r2SCAN run on an O vacancy holding one H in amorphous In-Ga oxide (In:Ga = 2:1), charge +1, with H bonded to Ga at 1.65 Å, In at 2.18 Å, and 2.38 Å from the nearest O (remark: a learned potential made the glass; this method's wavenumbers just missed their lab check) finished: highest-frequency H vibrational mode (harmonic) = 1578 cm-1, QB(H) = -0.44 e
r2SCAN run on H interstitial in amorphous In-Ga-Zn-O (In:Ga:Zn = 2:1:2), q = -1, H–In = 1.90 and 2.01 Å, nearest O at 2.45 Å from H (remark: a learned potential made the glass; this method's wavenumbers just missed their lab check) finished: highest-frequency H vibrational mode (harmonic) = 1250 cm-1, QB(H) = -0.44 e
r2SCAN run on H at an interstitial site in amorphous In-Zn oxide (In:Zn = 5:1 at. ratio), q = -1, H–In = 1.81 and 2.13 Å, nearest O at 2.38 Å from H (remark: a learned potential made the glass; this method's wavenumbers just missed their lab check) finished: highest-frequency H vibrational mode (harmonic) = 1574 cm-1, QB(H) = -0.45 e
r2SCAN run on O vacancy occupied by a single H atom in a-InGaZnO₄, one H–Zn bond (1.87 Å) and one H–In bond (1.87 Å), first O neighbour of H at 2.81 Å, defect in the +1 charge state (remark: a learned potential made the glass; this method's wavenumbers just missed their lab check) finished: highest-frequency H vibrational mode (harmonic) = 1410 cm-1, QB(H) = -0.45 e